With PBE0-D3(BJ)//ωB97X-D3(BJ), we obtain for the gas-phase dissociative ionization e⁻ + InMe2(Me-amd) → InMe2⁺ + Me-amd + 2 e⁻ (Me-amd: N,N'-dimethylacetamidinato) (remark: not checked against measurements) a 0 K thermochemical limit for the reaction of 9.29 eV. With ωB97M-V//ωB97X-D3(BJ), we obtain for the loss of Cl⁻ from MoO2Cl2 on gas-phase electron attachment to leave neutral MoO2Cl (remark: not checked against measurements) a 0 K thermochemical limit for the reaction of 0.52 eV. Calculations on the gas-phase ion-pair formation e⁻ + CuCl(SMe2) → Cu(SMe2)⁺ + Cl⁻ + e⁻ with CCSD(T)//ωB97X-D3(BJ) (remark: not checked against measurements) yield a 0 K thermochemical limit for the reaction of 7.17 eV. With PBE0-D3(BJ)//ωB97X-D3(BJ), we obtain for the loss of H⁻ from CF3SH on gas-phase electron attachment to leave neutral CF3S (parent molecule: trifluoromethanethiol) (remark: not checked against measurements) a 0 K thermochemical limit for the reaction of 3.16 eV. Calculations on the gas-phase dissociative electron attachment e⁻ + InH2(tBu) → InH(tBu) + H⁻ with ωB97M-V//ωB97X-D3(BJ) (remark: not checked against measurements) yield a 0 K thermochemical limit for the reaction of 2.22 eV. With ωB97M-V//ωB97X-D3(BJ), we obtain for the gas-phase ion-pair formation e⁻ + Fe(C2H4)(CO)4 → Fe(C2H4)(CO)3⁻ + CO⁺ + e⁻ (remark: not checked against measurements; the double hybrid and the other functionals disagree) a 0 K thermochemical limit for the reaction of 13.70 eV. Calculations on the gas-phase dissociative electron attachment e⁻ + RhCp → Rh + Cp⁻ with CCSD(T)//ωB97X-D3(BJ) (remark: not checked against measurements; a ground state's spin is unsure; an atom's spin-orbit lowering may be too small) yield a 0 K thermochemical limit for the reaction of 1.50 eV. Calculations on electron-attachment-induced CO loss from gas-phase MoBr2(CO)3 giving MoBr2(CO)2⁻ with ωB97M-V//ωB97X-D3(BJ) (remark: not checked against measurements; a ground state's spin is unsure) yield a 0 K thermochemical limit for the reaction of -2.03 eV. Calculations on the loss of H⁻ from RhH(PF3)2 on gas-phase electron attachment to leave neutral Rh(PF3)2 with PBE0-D3(BJ)//ωB97X-D3(BJ) (remark: not checked against measurements) yield a 0 K thermochemical limit for the reaction of 2.09 eV. With CCSD(T)//ωB97X-D3(BJ), we obtain for the gas-phase ion-pair formation e⁻ + AlCl3(SMe2) → AlCl2(SMe2)⁺ + Cl⁻ + e⁻ (remark: not checked against measurements) a 0 K thermochemical limit for the reaction of 7.73 eV. With B2GP-PLYP-D3(BJ)//ωB97X-D3(BJ), we obtain for the loss of O⁻ from MoOBr2 on gas-phase electron attachment to leave neutral MoBr2 (remark: not checked against measurements) a 0 K thermochemical limit for the reaction of 5.52 eV. With CCSD(T)//ωB97X-D3(BJ), we obtain for the gas-phase dissociative ionization e⁻ + WF2(NH2) → WF(NH2)⁺ + F + 2 e⁻ (remark: not checked against measurements; a ground state's spin is unsure) a 0 K thermochemical limit for the reaction of 13.21 eV. With r2SCAN-D4//ωB97X-D3(BJ), we obtain for the appearance of F⁺ from gaseous WF3(NH2) under electron impact (co-products: WF2(NH2) + 2 e⁻) (remark: not checked against measurements; a ground state's spin is unsure) a 0 K thermochemical limit for the reaction of 22.83 eV. Calculations on the gas-phase dissociative ionization e⁻ + TiCl4(SMe2) → TiCl4⁺ + Me2S + 2 e⁻ with PBE0-D3(BJ)//ωB97X-D3(BJ) (remark: not checked against measurements) yield a 0 K thermochemical limit for the reaction of 11.72 eV. Calculations on the process HfCl3(OCH2CF3)(g) + e⁻ → HfCl2(OCH2CF3)⁺(g, rearranged) + Cl(g) + 2e⁻ with PBE0-D3(BJ)//ωB97X-D3(BJ) (remark: not checked against measurements) yield a 0 K thermochemical limit for the reaction of 11.94 eV. With PBE0-D3(BJ)//ωB97X-D3(BJ), we obtain for the gas-phase dissociative ionization e⁻ + InMe2Et → InMe2 + C2H5⁺ + 2 e⁻ (remark: not checked against measurements) a 0 K thermochemical limit for the reaction of 10.51 eV. With r2SCAN-D4//ωB97X-D3(BJ), we obtain for the gas-phase dissociative electron attachment e⁻ + MeNH2 → CH3 + NH2⁻ (parent molecule: methylamine) (remark: not checked against measurements) a 0 K thermochemical limit for the reaction of 2.70 eV. Calculations on the gas-phase dissociative electron attachment e⁻ + Ge(OMe) → Ge + OCH3⁻ with r2SCAN-D4//ωB97X-D3(BJ) (remark: not checked against measurements; an atom's spin-orbit lowering may be too small) yield a 0 K thermochemical limit for the reaction of 2.21 eV. With PBE0-D3(BJ)//ωB97X-D3(BJ), we obtain for the gas-phase ion-pair formation e⁻ + Mo(EtCp)2H → Mo(EtCp)2⁺ + H⁻ + e⁻ (remark: not checked against measurements) a 0 K thermochemical limit for the reaction of 7.58 eV. Calculations on e + BH3(CO) → CO + BH3+ + 2e (dissociative ionization, gas phase) with B2GP-PLYP-D3(BJ)//ωB97X-D3(BJ) (remark: not checked against measurements) yield a 0 K thermochemical limit for the reaction of 12.87 eV. Calculations on the gas-phase dissociative electron attachment e⁻ + ZrF4(NHMe2) → ZrF4⁻ + HNMe2 with PBE0-D3(BJ)//ωB97X-D3(BJ) (remark: not checked against measurements) yield a 0 K thermochemical limit for the reaction of 0.53 eV. Calculations on the gas-phase dissociative ionization e⁻ + HfCp2Br2 → HfCp2Br⁺ + Br + 2 e⁻ with B2GP-PLYP-D3(BJ)//ωB97X-D3(BJ) (remark: not checked against measurements) yield a 0 K thermochemical limit for the reaction of 9.96 eV. With r2SCAN-D4//ωB97X-D3(BJ), we obtain for the gas-phase dissociative electron attachment e⁻ + VI2 → VI + I⁻ (remark: not checked against measurements) a 0 K thermochemical limit for the reaction of 0.32 eV. Calculations on the gas-phase dissociative ionization e⁻ + InMe2(OH) → InMe(OH)⁺ + CH3 + 2 e⁻ with r2SCAN-D4//ωB97X-D3(BJ) (remark: not checked against measurements) yield a 0 K thermochemical limit for the reaction of 9.09 eV. With PBE0-D3(BJ)//ωB97X-D3(BJ), we obtain for the loss of F⁻ from RuF3Cl on gas-phase electron attachment to leave neutral RuF2Cl (remark: not checked against measurements; a ground state's spin is unsure) a 0 K thermochemical limit for the reaction of -0.09 eV. With PBE0-D3(BJ)//ωB97X-D3(BJ), we obtain for the gas-phase dissociative electron attachment e⁻ + SnH(NMe2)2 → Sn(NMe2)2 + H⁻ (remark: not checked against measurements) a 0 K thermochemical limit for the reaction of 0.61 eV. Calculations on the gas-phase dissociative ionization e⁻ + GeMe3(StBu) → GeMe3⁺ + StBu + 2 e⁻ with B2GP-PLYP-D3(BJ)//ωB97X-D3(BJ) (remark: not checked against measurements) yield a 0 K thermochemical limit for the reaction of 9.67 eV. With PBE0-D3(BJ)//ωB97X-D3(BJ), we obtain for the gas-phase dissociative electron attachment e⁻ + GeMe3Et → GeMe3 + C2H5⁻ (remark: not checked against measurements) a 0 K thermochemical limit for the reaction of 3.54 eV. Calculations on the gas-phase dissociative ionization e⁻ + SiH2(iBu) → SiH(iBu) + H⁺ + 2 e⁻ with PBE0-D3(BJ)//ωB97X-D3(BJ) (remark: not checked against measurements) yield a 0 K thermochemical limit for the reaction of 16.58 eV. Calculations on the gas-phase ion-pair formation e⁻ + GeMe3(NCO) → GeMe2(NCO)⁺ + CH3⁻ + e⁻ with B2GP-PLYP-D3(BJ)//ωB97X-D3(BJ) (remark: not checked against measurements) yield a 0 K thermochemical limit for the reaction of 10.23 eV. With PBE0-D3(BJ)//ωB97X-D3(BJ), we obtain for the gas-phase dissociative electron attachment e⁻ + Rh(thd)(CO)2 → Rh(CO)2 + thd⁻ (thd: 2,2,6,6-tetramethyl-3,5-heptanedionato) (remark: not checked against measurements) a 0 K thermochemical limit for the reaction of 1.39 eV. Calculations on the gas-phase dissociative electron attachment e⁻ + WCl5(OMe2) → WCl5⁻ + Me2O with ωB97M-V//ωB97X-D3(BJ) (remark: not checked against measurements) yield a 0 K thermochemical limit for the reaction of -2.73 eV.